Computed values

At the RPBE level, the (010) face of AsPtRb in No. 63 (slab: large) (remark: relaxed again to a volume 9% larger than its try's) shows an Ead of H using RPBE of 0.43 eV, an Ead of O using RPBE of 0.24 eV and a RPBE adsorption energy difference E_ads(H) − E_ads(O) of 0.19 eV.
According to RPBE, the (001) face of Ba2O9Ti5 in No. 123 (slab: large) has an Ead of H using RPBE of -0.579 eV.
At the RPBE level, the (221) face of Mn3Pt5 in No. 65 shows an Ead of H using RPBE of -0.40 eV, a *CH3 adsorption energy ΔE from RPBE of 0.72 eV and a relative adsorption energy Ead(H) − Ead(CH3) at the RPBE level of -1.12 eV.
At the RPBE level, the (010) face of BiSc3Te2 in No. 71 (slab: large) shows an Ead of H using RPBE of 0.11 eV.
At the RPBE level, the (001) face of AlCe2Ge6 in No. 12 shows an Ead of H using RPBE of 0.02 eV.
According to RPBE, the (010) surface of FeRh6Ga5 in Cmmm has an Ead of H using RPBE of -0.18 eV, an Ead of S using RPBE of -0.88 eV and a RPBE adsorption energy difference E_ads(H) − E_ads(S) of 0.70 eV.
At the RPBE level, the (110) surface of YbNiH3 in Pm-3m shows an Ead of H using RPBE of -0.55 eV.
According to RPBE, the (20-1) face of AgHg2InSe4 in No. 8 (remark: relaxed again to a volume 11% larger than its try's) has an Ead of H using RPBE of 0.64 eV.